Calculated properties

* adsorbate-free Rh (111) facet, surface Rh atom (bonded to H and 9 Rh; level with the adsorbate-free surface's top heavy atom; one of 4 alike) beside reacted H2S (split into S (on Rh) and 2 × H (on Rh)), 1.01 nm⁻² coverage: r2SCAN on r2SCAN+rVV10 geometries (remark: other products may be lower) Q_Bader of Rh (ground state) 0.00 e, net Bader charge of the core-ionized rhodium atom, core-hole charge included -0.12 e